Calculated properties

r2SCAN run on La2ScRhO6 (No. 14) finished: u_rms(La) along a at 298 K = 0.074 angstrom, rms displacement of La along the b axis at 298 K = 0.074 angstrom, rms thermal displacement of La atoms parallel to c at 298 K = 0.074 angstrom, u_rms(Sc) along a at 298 K = 0.063 angstrom, rms displacement of Sc along the b axis at 298 K = 0.063 angstrom, rms thermal displacement of Sc atoms parallel to c at 298 K = 0.064 angstrom
r2SCAN+rVV10 run on Sn2P2Se6 (P21/c) finished: u_rms(Se) along a at 298 K = 0.122 angstrom, rms displacement of Se along the b axis at 298 K = 0.125 angstrom, rms thermal displacement of Se atoms parallel to c at 298 K = 0.124 angstrom
r2SCAN run on Nb4CrSi3 (No. 140) finished: rms thermal displacement of Nb atoms parallel to c at 298 K = 0.059 angstrom, rms displacement of Nb perpendicular to c at 298 K = 0.054 angstrom, rms thermal displacement of Cr atoms parallel to c at 298 K = 0.061 angstrom, rms displacement of Cr perpendicular to c at 298 K = 0.065 angstrom, rms thermal displacement of Si atoms parallel to c at 298 K = 0.070 angstrom, rms displacement of Si perpendicular to c at 298 K = 0.061 angstrom
r2SCAN run on Na2Al(OH)4Cl (P4/nmm) finished: rms thermal displacement of Na atoms parallel to c at 298 K = 0.132 angstrom, rms displacement of Na perpendicular to c at 298 K = 0.139 angstrom, rms thermal displacement of Al atoms parallel to c at 298 K = 0.100 angstrom, rms displacement of Al perpendicular to c at 298 K = 0.104 angstrom, rms thermal displacement of O atoms parallel to c at 298 K = 0.121 angstrom, rms displacement of O perpendicular to c at 298 K = 0.125 angstrom
r2SCAN+U run on SrMn3(P2O7)2 (P21/c) finished: u_rms(Sr) along a at 298 K = 0.084 angstrom, rms displacement of Sr along the b axis at 298 K = 0.104 angstrom, rms thermal displacement of Sr atoms parallel to c at 298 K = 0.088 angstrom, u_rms(Mn) along a at 298 K = 0.083 angstrom, rms displacement of Mn along the b axis at 298 K = 0.085 angstrom, rms thermal displacement of Mn atoms parallel to c at 298 K = 0.086 angstrom
r2SCAN run on alpha-silicon nitride finished: rms thermal displacement of Si atoms parallel to c at 298 K = 0.049 angstrom, rms displacement of Si perpendicular to c at 298 K = 0.050 angstrom, rms thermal displacement of N atoms parallel to c at 298 K = 0.059 angstrom, rms displacement of N perpendicular to c at 298 K = 0.060 angstrom
r2SCAN run on LaZnPO (R-3m) finished: rms thermal displacement of O atoms parallel to c at 298 K = 0.083 angstrom, rms displacement of O perpendicular to c at 298 K = 0.086 angstrom
r2SCAN run on Na2WTe4O12 (No. 15) finished: u_rms(Na) along a at 298 K = 0.117 angstrom, rms displacement of Na along the b axis at 298 K = 0.122 angstrom, rms thermal displacement of Na atoms parallel to c at 298 K = 0.154 angstrom, u_rms(W) along a at 298 K = 0.091 angstrom, rms displacement of W along the b axis at 298 K = 0.080 angstrom, rms thermal displacement of W atoms parallel to c at 298 K = 0.096 angstrom
r2SCAN run on nadorite (PbSbO2Cl) finished: u_rms(Pb) along a at 298 K = 0.106 angstrom, rms displacement of Pb along the b axis at 298 K = 0.107 angstrom, rms thermal displacement of Pb atoms parallel to c at 298 K = 0.104 angstrom, u_rms(Sb) along a at 298 K = 0.094 angstrom, rms displacement of Sb along the b axis at 298 K = 0.090 angstrom, rms thermal displacement of Sb atoms parallel to c at 298 K = 0.078 angstrom
r2SCAN run on NdZnPO (No. 166) finished: rms thermal displacement of O atoms parallel to c at 298 K = 0.077 angstrom, rms displacement of O perpendicular to c at 298 K = 0.080 angstrom
r2SCAN run on gadolinium orthogallate (GdGaO3) (No. 62) finished: u_rms(Gd) along a at 298 K = 0.064 angstrom, rms displacement of Gd along the b axis at 298 K = 0.066 angstrom, rms thermal displacement of Gd atoms parallel to c at 298 K = 0.067 angstrom, u_rms(Ga) along a at 298 K = 0.061 angstrom, rms displacement of Ga along the b axis at 298 K = 0.058 angstrom, rms thermal displacement of Ga atoms parallel to c at 298 K = 0.060 angstrom
r2SCAN run on CaRuO4 (Pbcn) finished: u_rms(O) along a at 298 K = 0.112 angstrom, rms displacement of O along the b axis at 298 K = 0.110 angstrom, rms thermal displacement of O atoms parallel to c at 298 K = 0.111 angstrom
r2SCAN run on YbZn2P2 (No. 164) finished: rms thermal displacement of Yb atoms parallel to c at 298 K = 0.085 angstrom, rms displacement of Yb perpendicular to c at 298 K = 0.083 angstrom, rms thermal displacement of Zn atoms parallel to c at 298 K = 0.100 angstrom, rms displacement of Zn perpendicular to c at 298 K = 0.093 angstrom, rms thermal displacement of P atoms parallel to c at 298 K = 0.083 angstrom, rms displacement of P perpendicular to c at 298 K = 0.078 angstrom
r2SCAN run on hexagonal Mn3Ge (No. 194) finished: rms thermal displacement of Mn atoms parallel to c at 298 K = 0.078 angstrom, rms displacement of Mn perpendicular to c at 298 K = 0.083 angstrom, rms thermal displacement of Ge atoms parallel to c at 298 K = 0.074 angstrom, rms displacement of Ge perpendicular to c at 298 K = 0.076 angstrom
r2SCAN+rVV10 run on 2H-molybdenum diselenide (No. 194) finished: rms thermal displacement of Mo atoms parallel to c at 298 K = 0.067 angstrom, rms displacement of Mo perpendicular to c at 298 K = 0.067 angstrom, rms thermal displacement of Se atoms parallel to c at 298 K = 0.071 angstrom, rms displacement of Se perpendicular to c at 298 K = 0.076 angstrom
r2SCAN run on Pt2CdZn (No. 123) finished: rms thermal displacement of Pt atoms parallel to c at 298 K = 0.078 angstrom, rms displacement of Pt perpendicular to c at 298 K = 0.075 angstrom, rms thermal displacement of Cd atoms parallel to c at 298 K = 0.081 angstrom, rms displacement of Cd perpendicular to c at 298 K = 0.078 angstrom, rms thermal displacement of Zn atoms parallel to c at 298 K = 0.081 angstrom, rms displacement of Zn perpendicular to c at 298 K = 0.080 angstrom
r2SCAN run on CoV2S4 (No. 12) finished: u_rms(Co) along a at 298 K = 0.095 angstrom, rms displacement of Co along the b axis at 298 K = 0.101 angstrom, rms thermal displacement of Co atoms parallel to c at 298 K = 0.092 angstrom, u_rms(V) along a at 298 K = 0.077 angstrom, rms displacement of V along the b axis at 298 K = 0.071 angstrom, rms thermal displacement of V atoms parallel to c at 298 K = 0.071 angstrom
r2SCAN run on LaB2O4Cl (No. 2) finished: u_rms(La) along a at 298 K = 0.074 angstrom, rms displacement of La along the b axis at 298 K = 0.075 angstrom, rms thermal displacement of La atoms parallel to c at 298 K = 0.087 angstrom, u_rms(B) along a at 298 K = 0.070 angstrom, rms displacement of B along the b axis at 298 K = 0.072 angstrom, rms thermal displacement of B atoms parallel to c at 298 K = 0.104 angstrom
r2SCAN run on Ca3Ga2N4 (No. 15) finished: u_rms(N) along a at 298 K = 0.075 angstrom, rms displacement of N along the b axis at 298 K = 0.072 angstrom, rms thermal displacement of N atoms parallel to c at 298 K = 0.083 angstrom
r2SCAN run on KAg3Mn(CN)6 (No. 149) finished: rms thermal displacement of K atoms parallel to c at 298 K = 0.193 angstrom, rms displacement of K perpendicular to c at 298 K = 0.181 angstrom, rms thermal displacement of Ag atoms parallel to c at 298 K = 0.165 angstrom, rms displacement of Ag perpendicular to c at 298 K = 0.234 angstrom, rms thermal displacement of Mn atoms parallel to c at 298 K = 0.107 angstrom, rms displacement of Mn perpendicular to c at 298 K = 0.157 angstrom
r2SCAN+rVV10 run on K2CuVS4 (No. 70) finished: u_rms(V) along a at 298 K = 0.086 angstrom, rms displacement of V along the b axis at 298 K = 0.111 angstrom, rms thermal displacement of V atoms parallel to c at 298 K = 0.113 angstrom, u_rms(S) along a at 298 K = 0.112 angstrom, rms displacement of S along the b axis at 298 K = 0.139 angstrom, rms thermal displacement of S atoms parallel to c at 298 K = 0.138 angstrom
r2SCAN+rVV10 run on CaC2O4·3H2O (P-1) finished: u_rms(C) along a at 298 K = 0.123 angstrom, rms displacement of C along the b axis at 298 K = 0.110 angstrom, rms thermal displacement of C atoms parallel to c at 298 K = 0.105 angstrom, u_rms(O) along a at 298 K = 0.161 angstrom, rms displacement of O along the b axis at 298 K = 0.138 angstrom, rms thermal displacement of O atoms parallel to c at 298 K = 0.132 angstrom
r2SCAN run on perovskite calcium zirconium sulfide finished: u_rms(Ca) along a at 298 K = 0.096 angstrom, rms displacement of Ca along the b axis at 298 K = 0.134 angstrom, rms thermal displacement of Ca atoms parallel to c at 298 K = 0.118 angstrom, u_rms(Zr) along a at 298 K = 0.085 angstrom, rms displacement of Zr along the b axis at 298 K = 0.087 angstrom, rms thermal displacement of Zr atoms parallel to c at 298 K = 0.094 angstrom
r2SCAN run on Mg2ZnMoN4 (I-42m) finished: rms thermal displacement of Mg atoms parallel to c at 298 K = 0.076 angstrom, rms displacement of Mg perpendicular to c at 298 K = 0.075 angstrom, rms thermal displacement of Zn atoms parallel to c at 298 K = 0.086 angstrom, rms displacement of Zn perpendicular to c at 298 K = 0.078 angstrom, rms thermal displacement of Mo atoms parallel to c at 298 K = 0.058 angstrom, rms displacement of Mo perpendicular to c at 298 K = 0.057 angstrom